Simulation summary

Ti5GaSi2 in I4/mcm, neutral titanium vacancy (V_Ti) (14-fold site), 32-atom cell, from the pure elements by DFT-HSE06 (remark: doubtful: it includes the strain energy of another functional's geometry) → energy of formation 2.9 eV
CrAg3S4 in I-42m, neutral chromium vacancy (V_Cr), 32-atom cell, from the pure elements by DFT-HSE06 (remark: doubtful: it includes the strain energy of another functional's geometry) → energy of formation 5.8 eV